Calculated properties

| compound | symmetry | system | functional | remark | result |
|---|---|---|---|---|---|
| gaseous IrCp(CO)(py) | - | name: carbonyl(cyclopentadienyl)(pyridine)iridium | binary-encounter-Bethe (BEB) theory on G0W0 levels//ωB97X-D3(BJ) | not checked against measurements | ionization rate constant Kiz for Maxwellian electrons at Te = 2 eV 3.5e-15 m³/s; ionization rate constant Kiz for Maxwellian electrons at Te = 3 eV 1.7e-14 m³/s; ionization rate constant Kiz for Maxwellian electrons at Te = 5 eV 7.4e-14 m³/s; ionization rate constant Kiz for Maxwellian electrons at Te = 10 eV 3.1e-13 m³/s |
| HfZrO₄ | Pc, #7 | (Hᵢ–W_Hf) defect complex, overall spin moment 1 μB when the defect charge is 0, 2 μB when it is -1, metastable arrangement when it is 0 | DD-r2SCAN | such values missed their lab check | vertical emission energy for recombination of a conduction band electron with the defect in charge state 0 0.97 eV; vertical photoionisation energy for electron release from charge state -1 3.24 eV |
| non-crystalline Hf₂Si₂O₅N₂ | - | reaction Si-O + NH3 → Si-NH2 + H-O of one molecule with one Si-O bond, at a single typical bond 1.59 Å long, where the attacked silicon has 4 Si–O bonds and the leaving oxygen has 1 O–Si and 1 O–Hf bonds 129° apart | PBE0-D3(BJ) on r2SCAN+rVV10 geometries | the same calculation in r2SCAN+rVV10 missed its lab check on reaction energies; a learned potential made the glass; other bonds change too; the search is unsure in glasses with a metal | ΔrE relative to the infinitely separated molecule and glass, negative if exoergic 0.50 eV |
| 3C-SiC | F-43m, #216 | point defect Sc_Si, 3C polytype, charge 0, spin 1/2, about C3v symmetry, nucleus: Si with 4 C at 1.88 Å, 4.53 Å from the atom with the most spin, mean of 3 alike | PBEsol on HSE06 geometries | the isotropic part lacks core polarization | A_iso(²⁹Si) -2.13 MHz; axial component b of the ²⁹Si hyperfine tensor (A∥ = a + 2b) -1.51 MHz |
| gas-phase oxidative addition NbHCp2 + SiH4 → NbH2(SiH3)Cp2 | - | - | ωB97X-D3(BJ) | - | net atomic charge of Nb in the product from Hirshfeld population analysis 0.39 e |
| WS₂ | - | W knock-on, 2H phase, PKA bonded to 6 S atoms, 150-atom cell at 0 K, r2SCAN+rVV10 lattice constants, PKA launched ~3° off [-1010] and 38° from the vector to a bonded neighbour, aimed 1.5 Å wide of the S atom 1.9 Å in front | r2SCAN molecular dynamics | not checked against measurements; may be off, as a trajectory didn't conserve energy well; from the kinematics of one head-on collision with a free atom | minimum incident H ion energy to transfer the threshold displacement energy (any surviving defect) 1430 eV; minimum incident He ion energy to transfer the threshold displacement energy (any surviving defect) 373 eV; minimum incident B ion energy to transfer the threshold displacement energy (any surviving defect) 148 eV; minimum incident F ion energy to transfer the threshold displacement energy (any surviving defect) 91.6 eV; minimum incident Ar ion energy to transfer the threshold displacement energy (any surviving defect) 53.0 eV; minimum incident As ion energy to transfer the threshold displacement energy (any surviving defect) 37.8 eV |
| OH- and NH-covered beta-phase Si₃N₄(0001) (6.0 and 6.0 per nm², respectively) | - | C atom (bonded to H, 2 C and Mg; one of 10 alike) of intact adsorbed MgCp2, areal coverage of 0.67 per square nanometer | r2SCAN ΔSCF on r2SCAN+rVV10 geometries | not checked against measurements; the surface is metastable, as it has a lower form | C 1s binding energy minus that of C bonded to H, 2 C and Mg in gaseous MgCp2 -1.09 eV; initial-state part of the C 1s binding-energy shift relative to C bonded to H, 2 C and Mg in gas-phase MgCp2 -0.16 eV; screening contribution to the C 1s CLS with respect to C bonded to H, 2 C and Mg in MgCp2(g) -0.93 eV |
| initially bare TiN(100), then modified (added H: 2.8 per nm²) | - | recoil ejection of TiH from the surface, kick along the outward normal to the group TiH as a whole, which has 5 Ti-N bonds to the surface and whose Ti lies 1.74 Å below the highest atom, 0.71 nm² cell at 0 K, one trajectory after a recoil of 8.873 eV | r2SCAN molecular dynamics | - | perpendicular kinetic energy E⊥ of TiH at 125.8 fs 0.42 eV |
| decomposition of surface-bound SiH₂I₂ to surface-bound SiH₂I and I on Si-terminated ZrSi₂(021) (c < a < b) | - | - | harmonic transition-state theory on r2SCAN+rVV10//rev-vdW-DF2 | the same calculation in rev-vdW-DF2 missed its lab check on barriers; a pose with a barely broken bond is lower | log10 kb (s⁻¹ per site, unit coverages) at 300 °C -5.0 |
| amorphous In₂O₃ (a-In₂O₃) | - | In atom (bonded to 5 O; 2.83 Å from the defect) at interstitial H (charge +1; as a hydroxyl; nearest metals In at 2.4 Å, In at 2.7 Å, In at 2.7 Å, In at 2.8 Å and In at 2.8 Å) | DFT-r2SCAN | not checked against measurements; a learned potential made the glass; without the cell's charged background, about 0.2 eV higher per unit of positive charge; with the core hole its sign may differ | In 1s binding energy shift in the initial-state approximation, relative to the In mean in the pristine film -0.28 eV; initial-state indium 1s core-electron binding energy minus that of the same atom without the defect 0.14 eV |
| AlSb (F-43m) with Sn on 6.25% of the Al sites (1.1×10²¹ cm⁻³) | - | periodic array of neutral dopants, at the undoped r2SCAN+rVV10 lattice, no spin-orbit coupling | DFT-r2SCAN | not checked against measurements; its carriers are neither clearly free nor bound | calculated mean in-gap impurity-band position ⟨EIB⟩ − E_VBM 1.41 eV; calculated minimum energy E_min of the impurity-derived gap states (vs. VBM) 1.01 eV; calculated top of the impurity band in the band gap, measured from the valence band maximum 1.55 eV; fractional occupancy f of the in-gap impurity band 51 %; fraction of the in-gap impurity band localized on Sn 21 %; percentage of the dopant-induced band in the gap residing on the atoms next to tin 47 % |
| ligand-exchange pathway from Al(C₂H₅)₂(CH₃) + Zn(C₂H₅)₂ to Al(C₂H₅)₃ + Zn(C₂H₅)(CH₃) in the gas phase | - | - | PW6B95-D3(BJ) on a saddle from the learned potential OrbMol-v2 | not checked against measurements; DFT didn't confirm this saddle | electronic energy change from the separated reactants to the transition structure on the singlet potential energy surface -67.2 kJ mol⁻¹ |
| monoclinic ZrO2 | P21/c | Ca on Zr's site next to Ti on Zr's site, charge -1, spin 1/2, about C1 symmetry, nucleus: Zr with 7 O at 1.99 to 2.35 Å, 2.19 Å from the atom with the most spin | DFT-HSE06 | this charge is never the stable one | CQ(⁹¹Zr) -39.7 MHz; asymmetry parameter of the electric-field-gradient (EFG) tensor 0.37; site spin magnetisation (Voronoi-cell integration) -0.016 electrons; Ns↑ − Ns↓ in the atom's PAW sphere -0.003 electrons; Np↑ − Np↓ in the atom's PAW sphere -0.001 electrons; integrated d spin density inside the atomic PAW sphere -0.012 electrons |
| low-cristobalite SiO₂(101) (single-silanol coverage: 4.9 nm⁻²) | - | band of the C-H stretch of CH bonded to two C and O (one mode per cell) at the reacting site after the step O-SiMe3* + AlMe2(OiPr) → O-AlMe(OiPr)* + SiMe4 (earlier: SiMe3(NMe2) binds at O-H and loses NMe2 as HNMe2), cell covering 1.6 square nanometres | rev-vdW-DF2 | not checked against measurements; the product may have lower forms | out-of-plane IR intensity per cell 0.5 km/mol |
| amorphous Ga-Zn oxide (Ga:Zn = 1:1) | - | Zn atom (bonded to 4 O; 2.55 Å from the defect) at interstitial H (charge +1; as a hydroxyl; nearest metals Zn at 2.3 Å, Zn at 2.3 Å, Ga at 2.4 Å, Zn at 2.5 Å and Ga at 3.0 Å) | DFT-r2SCAN | not checked against measurements; a learned potential made the glass; without the cell's charged background, about 0.2 eV higher per unit of positive charge; with the core hole its sign may differ | Zn 1s binding energy shift in the initial-state approximation, relative to the Zn mean in the pristine film 0.14 eV; initial-state zinc 1s core-electron binding energy minus that of the same atom without the defect 0.31 eV |
| bilayer of a-HfO₂ on top of a-InGaZn₄O₇ | - | O atom (bonded to 1 H at 0.98 Å, 1 Ga at 1.99 Å and 1 In at 2.18 Å; bonded to the added H; 5.4 Å into the amorphous InGaZn4O7 from the interface) at Si on Zn's site with added H (charge +3; 3.7 Å into the amorphous InGaZn4O7 from the interface) in a stack | PBEsol ΔSCF on HSE06 geometries | atoms' shifts narrowly missed their lab check; one small model of the interface; includes a wider rearrangement of the stack | ΔEB(O 1s) referenced to the average line position inside the a-InGaZn₄O₇ layer without the defect 1.83 eV; initial-state term of the O 1s XPS chemical shift, measured from the mean peak position within the amorphous InGaZn₄O₇ layer of the model without the defect 1.13 eV; final-state shift ΔEFS(O 1s) vs. the mean line inside a-InGaZn₄O₇ without the defect 0.70 eV |
| wurtzite GaN | - | (V_Ga–Al_Ga) defect complex, overall spin moment 2 μB when the defect charge is +1, 3 μB when it is 0, metastable arrangement when it is +1 | DD-r2SCAN | may be a broken-symmetry spin state; the spin is unsure | (0/+1) defect level above the top of the valence band 1.01 eV; donor ionization energy (0/+1) 2.68 eV |
| loss of H⁺ from [Cd(H₃SiO₄)(H₂O)₅]⁺ to give [Cd(H₃SiO₄)(OH)(H₂O)₄] in water | - | ligand, in any protonation state: silicate | LC-ωPBE-D3(BJ)/SMD//B3LYP-D4 with no outer waters and a literature proton hydration energy | the same calculation in ωB97M-V/SMD missed its lab check; the method's mean absolute error on like measurements is 4.1 log units | negative base-10 logarithm of the acid dissociation constant at 25 °C 13.0 |
| reaction HfCpCl3* + H* → HfCpCl2* + HCl* on Hf/N-terminated HfN(100) | - | - | harmonic transition-state theory on rev-vdW-DF2 | this method missed its lab check on barriers; freeing the products takes more than this barrier; only an estimate, as no saddle converged; a reactant or product has no intact minimum | log10 of the forward reaction rate per site in s⁻¹ at unit coverages and 200 °C -14.5; log10 of the forward reaction rate per site in s⁻¹ at unit coverages and 300 °C -9.6; log10 of the forward reaction rate per site in s⁻¹ at unit coverages and 400 °C -6.2 |
| hydroxylated (0001) surface of α-Al₂O₃ with a bridging OH density of 15.3 nm⁻² | - | reaction O-H* + Mn(iPr-amd)2 → O-Mn(iPr-amd)* + HiPr-amd (first ligand exchange; iPr-amd = N,N'-diisopropylacetamidinato), cell cross-section 1.37 nm² parallel to the surface | rev-vdW-DF2//r2SCAN+rVV10 | r2SCAN+rVV10 missed its lab check on barriers | overall activation energy, largest rise from any state to a later one, with desorption included 0.81 eV |
| Ti₂AlN | P6₃/mmc, #194 | point defect Nb_Ti | optB86b-vdW on r2SCAN geometries | not checked against measurements | defect formation energy of dissolved Nb, chemical potentials fixed by bulk Nb and bulk Ti 0.85 eV |
| a-Ga-Zn-O (cation ratio Ga:Zn = 2:1) | - | interstitial H (charge +1) | DFT-r2SCAN | not checked against measurements; a learned potential made the glass; without the cell's charged background, about 0.2 eV higher per unit of positive charge; with the core hole its sign may differ; some sites include a lasting rearrangement of the glass | initial-state O 1s binding energy shift (averaged over non-hydroxyl O within 4 Å of the defect, relative to the same atoms in the defect-free structure, mean of 32 sites) 0.10 eV; ΔBE(O 1s) (initial state, with defect minus without for the same atoms, mean over non-OH O at r ≤ 4 Å from the defect, min over 32 sites) -0.12 eV; initial-state O 1s BE shift (avg. over non-OH O within 4 Å of the defect vs. same atoms without it, max. of 32 sites) 0.24 eV |
| a Si dangling bond (backed by three Si) with added SH near the interface of Si2N2O on Si(001) | - | 1.0 Å into the Si from interface 2 | DFT-HSE06 | one site in one model; the site was built around H, so may be tight; a lower structure may be missing; its depth differs with its charge; not checked against measurements | passivation reaction energy (negative if exothermic) exchanging atoms with orthorhombic S8 and H2 molecules (Fermi level at mid-gap of Si) -0.23 eV; E(products) − E(reactants) for passivation by H₂S yielding 1/2 H₂, with εF at silicon midgap 0.19 eV |
| a single B adatom on bare MgO(100) | - | - | transition-state theory on rev-vdW-DF2 with r2SCAN+rVV10's prefactor | the same calculation in r2SCAN+rVV10 missed its lab check on barriers | per-path rate constant for hopping in the lowest-barrier direction at 25 °C 3.1e-08 s⁻¹; per-path rate constant for hopping in the lowest-barrier direction at 100 °C 0.00040 s⁻¹; per-path rate constant for hopping in the lowest-barrier direction at 250 °C 20 s⁻¹; per-path rate constant for hopping in the lowest-barrier direction at 400 °C 8000 s⁻¹ |
| the reaction SiH2Cl2* → SiHCl2* + H* on Si-terminated NbSi2(10-12) precovered with 7.8 CH3 per nm² | - | 1.53 nm² cell | optB88-vdW//rev-vdW-DF2 | the same calculation in rev-vdW-DF2 missed its lab check on clean surfaces' barriers; the surface itself rearranges; it may split as it lands; the layer rearranges into a higher form than its reference, and a lower one may exist; may include a further rebuilding of the surface; the barrier may be far too high, as the top wasn't joined to the reactant; no saddle, as the path falls straight to the products | E_max(proposed path) − E(adsorbed reactant) 1.00 eV |
| cyclo[CH2CH2CH2CHCH] adsorbed on Ir(100) | - | - | RPBE//rev-vdW-DF2 | the same calculation in rev-vdW-DF2 missed its lab check on binding energies | harmonic-oscillator adsorption free energy at 10 Pa, 200 °C 0.77 eV; harmonic-oscillator adsorption free energy at 10 Pa, 300 °C 1.05 eV; harmonic-oscillator adsorption free energy at 10 Pa, 400 °C 1.32 eV |
| amorphous In-Zn oxide (In:Zn = 1:3) | - | In atom (bonded to 5 O; 2.83 Å from the defect) at interstitial H (charge +1; as a hydroxyl; nearest metals Zn at 2.3 Å, In at 2.5 Å, In at 2.5 Å, In at 2.7 Å and In at 2.8 Å) | DFT-r2SCAN | such values missed their lab check, which had only other elements; a learned potential made the glass | ¹¹⁵In C_Q 69 MHz; EFG tensor asymmetry 0.88 |
| MgZnO₂:Nb (Pmc2₁, No. 26) with Nb substituting for 3.12% of the Zn (6.6×10²⁰ cm⁻³) | - | non-SOC calculation, ordered alloy host at its undoped r2SCAN lattice constants, periodic neutral impurity array | TASK on r2SCAN geometries | the same calculation in HSE06 missed its lab check | calculated band gap change of the undoped host at the same electron concentration in a jellium background -0.048 eV; increase in the optical gap ΔEg,opt (undoped host, equal electron density in jellium) 0.652 eV; conductivity effective mass of the undoped host with an equal electron concentration in jellium 0.456 m_0; unscreened plasma frequency of the undoped host with the same number of electrons in a jellium background 1.41 eV |
| H interstitial near the interface of SiO₂ and Si₀.₇₅Ge₀.₂₅(001) strained to Si | - | depth of 0.9 Å in amorphous SiO₂ from interface 2, 1 O neighbor(s) in charge state +1, 1 Si neighbor(s) in charge state -1 | HISS | one site in one model; its rebonding leaves an atom further out short of a bond; the same calculation in HSE06 missed its lab check | thermodynamic charge-state transition energy (+1/0) from the valence band top of Si₀.₇₅Ge₀.₂₅ 0.75 eV |
| amorphous Ga-Zn oxide (Ga:Zn = 5:1) | - | O atom (neighbours Ga at 1.86 Å (which has 3 O), Ga at 1.87 Å (4 O), Ga at 2.18 Å (4 O); 2.77 Å from the defect) at an O vacancy with one H 2.4 Å away (charge -1; as H on metal; the missing O was bonded to 2 Ga and 1 Zn; the metals nearest to the vacant site are Ga at 1.5 Å, Zn at 1.7 Å, Ga at 2.1 Å, Ga at 2.6 Å and Ga at 2.9 Å) | DFT-r2SCAN | not checked against measurements; a learned potential made the glass; metals trap two of the electrons; without the cell's charged background, about 0.2 eV higher per unit of positive charge; with the core hole its sign may differ | O 1s binding energy shift in the initial-state approximation, relative to the O mean in the pristine film -0.22 eV; initial-state oxygen 1s core-electron binding energy minus that of the same atom without the defect -0.91 eV |
| monoclinic HfO₂ | - | (Cuᵢ–Si_Hf) defect complex, charge +2, spin 1/2, about C1 symmetry, nucleus: O with 1 Cu at 1.95 Å and 3 Hf at 2.13 to 2.27 Å, 1.95 Å from the atom with the most spin | PBEsol on HSE06 geometries | - | isotropic hyperfine parameter a for ¹⁷O -31.0 MHz; ¹⁷O dipolar hyperfine coupling T (A∥ = a_iso + 2T) -17.0 MHz; ¹⁷O quadrupole coupling constant -3.66 MHz; site spin magnetisation (Voronoi-cell integration) 0.102 electrons |
| clean β-Ga₂O₃(010) slab | - | surface O atom (bonded to Ga, and to Mo of the adsorbate; 0.2 Å above the adsorbate-free surface's top heavy atom) beside intact adsorbed MoO2Cl2, areal coverage of 0.73 per square nanometer | PBEsol ΔSCF on r2SCAN+rVV10 geometries | its lab check passed, but had no case like this; the surface is metastable, as it has a lower form; at best metastable, as a reacted form is lower | O 1s binding energy (referenced to the vacuum level of the adsorbate-free surface, calibrated to one measured line) 537.22 eV; O 1s chemical shift referenced to the substrate's own O 1s line 0.80 eV |